Computed values

Calculations on a primary As recoil in aluminum arsenide (AlAs) in #216 (bonded to 4 Al, 144-atom cell at 0 K, kicked along [-0.08 -1 -0.75], 33° from pointing at a bonded neighbour, on a line that passes 0.6 Å from the As atom 4.0 Å ahead) with r²SCAN molecular dynamics (remark: not checked against measurements) yield a threshold displacement energy for any permanent damage of 44.8 eV and a threshold displacement energy for Frenkel pair formation (not necessarily involving the struck atom) of 44.8 eV.